First-principles data

LaCrGe2 in Cmcm, no. 63, sheared by +3.38% between the [100] and [001] axes
functional: PBEsol
density of states within about 0.2 eV of the Fermi level: 0.639 states/eV per atom
spin polarisation near the Fermi level: -13.53 %
largest spin moment on one atom: 2.708 μB
energy relative to the unstrained cell: 1.409 meV/atom
shear stress: 0.599 GPa

Co3Pd in C2/m
functional: PBEsol
density of states within about 0.2 eV of the Fermi level: 1.008 states/eV per atom
spin polarisation near the Fermi level: -72.26 %
largest spin moment on one atom: 1.732 μB